Computed values

Formula	Space group	System	Theory	Remark	Result
ordered Zr1.5Ti1.5C2	C2, no. 5	-	PBEsol	-	ΔHf -0.7 eV per atom
Ti2CuAg3	P-6m2, no. 187	-	r²SCAN	-	average volume per atom 16 Å³/atom
KCuCl2	I-42d, no. 122	(001) plane strained biaxially by +1.5%	CHGNet 0.3.0 (machine-learned potential)	-	average volume per atom 25 Å³/atom
Sr2AgAuO4	C2/m	-	MACE-MPA-0+D3(BJ) (machine-learned potential)	-	compression modulus 82 GPa
ordered In0.25Ga0.75As0.5Sb0.5	R3m, no. 160	-	optB88-vdW	-	ΔHf -0.2 eV per atom
ordered Hf0.25Zr0.75Ta0.5Nb0.5Ge	C2, no. 5	-	r²SCAN	-	ΔHf -0.7 eV per atom
HfWTi2Si4	Pm, no. 6	in the HfZrTi2Si4 lattice	HSE06	-	computed band-gap energy 0.0 eV
Ca2Pb3O8	C2/m, no. 12	-	r²SCAN	-	average volume per atom 15 Å³/atom
LiYTe2	I41/amd, no. 141	-	PBEsol	-	C13 14.62 GPa; C33 64.39 GPa; C44 18.44 GPa; Poisson's ratio (Voigt–Reuss–Hill average) 0.247; longitudinal wave speed cL in a polycrystal 3.764 km s⁻¹; transverse elastic wave velocity in the polycrystal 2.182 km s⁻¹
Hf3WO8	Immm	-	PBEsol	-	ΔHf -3.0 eV per atom
ZrZnGa2	P4/mmm, no. 123	pressure: 1.5 GPa	r²SCAN	-	wavenumber of the lowest-lying optical phonon at the Brillouin zone centre (negative if imaginary) 122.4 cm⁻¹
TaMnRu2	P4/mmm, no. 123	-	r2SCAN-L	-	magnetization M 1.0 μ_B/atom
BeCd2ZnSe4	R3m, no. 160	-	r²SCAN	without LO-TO splitting	maximum zone-center phonon frequency (no LO-TO splitting) 528 cm⁻¹
Al2Se2Te	Immm, no. 71	-	PET-OMAD-S (machine-learned potential)	without LO-TO splitting	maximum zone-center phonon frequency (no LO-TO splitting) 318 cm⁻¹
ordered YSc0.5Al0.5N2	Pmmm, no. 47	-	PBEsol	-	average volume per atom 12 Å³/atom
AuAg	Fd-3m, no. 227	-	r²SCAN	-	average volume per atom 17 Å³/atom
CsMg4PAs2	P4/mmm	-	HISS	-	compression modulus 30 GPa
Ba2LuPdO6	Fm-3m, no. 225	-	PBEsol	-	DOS within ~0.2 eV of EF 0.892 states/eV per atom; GH 79.59 GPa; aggregate Young's modulus Y (VRH) 202.2 GPa; C11 290.8 GPa; C12 74.86 GPa; C44 64.78 GPa
Rb2TeO4	I4/mmm, no. 139	-	SevenNet-l3i5 (machine-learned potential)	-	average volume per atom 17 Å³/atom
KLaSnF6	P3	-	PET-MAD-S 1.6 (machine-learned potential)	-	compression modulus 52 GPa
CaSiF6	Fm-3m, no. 225	-	SevenNet-0 (machine-learned potential)	without LO-TO splitting	maximum zone-center phonon frequency (no LO-TO splitting) 682 cm⁻¹
Cr3Co4Zn	R-3m, no. 166	-	GAM	doubtful: it includes the strain energy of another functional's geometry	ΔHf 0.3 eV per atom
Ba4AsSe2Cl	P2/m	-	HSE06	-	lattice parameter a 8.083 Å; b-axis lattice constant 4.715 Å; cell length c 8.106 Å; crystal density 4.644 g/cm^3; mean nearest-neighbour (NN) spacing 3.271 Å; conventional-cell β 108.9 degrees
ordered Mg1.5Cd1.5Pt2Au	I4/mmm, no. 139	-	r²SCAN	-	crystal density 12.96 g/cm^3; mean nearest-neighbour (NN) spacing 2.791 Å; lattice parameter a 4.223 Å; cell length c 22.77 Å; mean nearest-neighbour (NN) distance of magnesium for a coordination number of 12 2.889 Å; mean nearest-neighbour (NN) distance of cadmium for a coordination number of 12 2.888 Å